According to r2SCAN+rVV10, polar orthorhombic (Pca21) ZrO2 with Ta on 3.12% of the cation sites and N on 1.56% of the anion sites (stress-free, one quasi-random Zr31TaO63N cell) has an average Z*_Born(Ta) of 6.18 e, an average Z*_Born(Zr) of 5.38 e, an average Z*_Born(O) of -2.70 e and an average Z*_Born(N) of -3.29 e.